First-principles data

Crystal & System & Method & Remark & Result \\
\hline
antipolar orthorhombic (Pbca) ZrO2 with Gd on 6.25% of the cation sites, Sc on 6.25% of the cation sites and compensating vacancies on 3.12% of the O sites & stress-free, one quasi-random Zr28Gd2Sc2O62 cell & HSE06 on r2SCAN+rVV10 geometries & not checked against measurements; 4f levels left out & theoretical band gap (counting any defect levels) 5.14 eV \\
anatase-type TiO$_{2}$ with Zr occupying 1 of the Ti sites in 8 formula units & (101)-oriented film under 0% biaxial strain, space group P$\bar{4}$2m & LDA & not checked against measurements & theoretical band gap 2.12 eV \\
monoclinic HfO$_{2}$, space group P21/c, doped with chromium (18.8% of cation sites) and containing 4.69% compensating oxygen vacancies & unstressed, disorder represented by a single Hf$_{26}$Cr$_{6}$O$_{61}$ quasirandom cell & HSE06 & not checked against measurements & theoretical band gap (counting any defect levels) 3.64 eV \\
antipolar orthorhombic (Pbca) HfO2 with Co on 9.38% of the cation sites and compensating vacancies on 4.69% of the O sites & stress-free, one quasi-random Hf29Co3O61 cell & r2SCAN & not checked against measurements & theoretical band gap (counting any defect levels) 1.41 eV \\
La/Al co-doped Hf$_{0.5}$Zr$_{0.5}$O$_{2}$ (6.25/6.25 cat.%, antipolar o-phase, Pbca) with 3.12% of its O sites vacant for charge balance & unstressed, disorder represented by a single Hf$_{14}$Zr$_{14}$La$_{2}$Al$_{2}$O$_{62}$ quasirandom cell & PBEsol & not checked against measurements & theoretical band gap (counting any defect levels) 3.67 eV \\
La,Ce-codoped polar orthorhombic (Pca2_1) HfO$_{2}$ with La on 12.5% and Ce on 6.25% of the cation sites and compensating vacancies on 3.12% of the O sites & zero stress, single Hf$_{26}$La$_{4}$Ce$_{2}$O$_{62}$ SQS cell, homogeneous polarization switching with polar and spacer layers interchanged & HSE06 on r2SCAN+rVV10 geometries & the polar phase is strongly distorted & theoretical band gap (at the transition state) 3.57 eV \\
polar orthorhombic (Pca21) ZrO$_{2}$ with Sm on 6.25% of the cation sites and compensating vacancies on 1.56% of the O sites & zero stress, single Zr$_{30}$Sm$_{2}$O$_{63}$ SQS cell, homogeneous polarization switching with polar and spacer layers interchanged & HSE06 on r2SCAN+rVV10 geometries & 4f levels left out & theoretical band gap (at the transition state) 5.04 eV \\
wurtzite Al0.67Sc0.33N with B on 16.7% of the cation sites & (0001) film at 0% biaxial strain, one quasi-random Al24Sc16B8N48 cell, uniform polarization reversal through the layered hexagonal structure & HSE06 on r2SCAN+rVV10 geometries & - & theoretical band gap (at the transition state) 2.24 eV \\
w-AlN:Y with Y at 25% of cation sites, filling adjacent (0001) cation layers successively & Al$_{36}$Y$_{12}$N$_{48}$ cell at its equilibrium lattice parameters & LDA & the same calculation in HSE06 missed its lab check & theoretical band gap (counting any defect levels) 2.41 eV \\
wurtzite AlN with Sc on 50% of the cation sites & (0001) film at -2% biaxial strain, one quasi-random Al24Sc24N48 cell, uniform polarization reversal through the layered hexagonal structure & HSE06 on r2SCAN+rVV10 geometries & - & theoretical band gap (at the transition state) 2.00 eV \\
RP-phase Sr$_{2}$TiO$_{4}$ with 1 Hf_Ti per 4 f.u. & P4/m symmetry, under stress-free conditions & LDA & not checked against measurements & theoretical band gap 2.01 eV \\
bismuth-doped TiO$_{2}$ anatase (2 Bi in place of titanium and 1 vacant oxygen site in 8 formula units) & minimum-energy configuration among those examined, no residual stress, sp. gr. P$\bar{1}$ & HSE06 on r2SCAN+rVV10 geometries & not checked against measurements; the anatase cell is probably only metastable & theoretical band gap 3.68 eV \\
wurtzite AlN with Mg on 8.33% of the cation sites and Zr on 8.33% of the cation sites & (0001) film at +3% biaxial strain, one quasi-random Al40Mg4Zr4N48 cell & LDA & the same calculation in HSE06 missed its lab check & theoretical band gap (counting any defect levels) 2.32 eV \\
wurtzite-structure ZnO alloyed with Mg at 25% cation-site occupancy, Mg atoms filling entire columns along c & Zn$_{36}$Mg$_{12}$O$_{48}$ cell at its equilibrium lattice parameters & r2SCAN & the same calculation in HSE06 missed its lab check & theoretical band gap (counting any defect levels) 1.84 eV \\
Y-Nb co-doped m-ZrO$_{2}$ (P21/c), 6.25 cat% Y and 6.25 cat% Nb & -2% biaxial strain relative to the polar phase's (001) plane, lowest-energy orientation for this phase, one Zr$_{28}$Y$_{2}$Nb$_{2}$O$_{64}$ SQS cell & r2SCAN & not checked against measurements & theoretical band gap (counting any defect levels) 3.63 eV \\
polar orthorhombic (Pca21) ZrO$_{2}$ with Ga on 6.25% of the cation sites and compensating vacancies on 1.56% of the O sites & film orientation (001), -1% biaxial strain, Zr$_{30}$Ga$_{2}$O$_{63}$ simulation cell, one quasi-random structure & HSE06 on r2SCAN+rVV10 geometries & not checked against measurements & theoretical band gap (counting any defect levels) 5.20 eV \\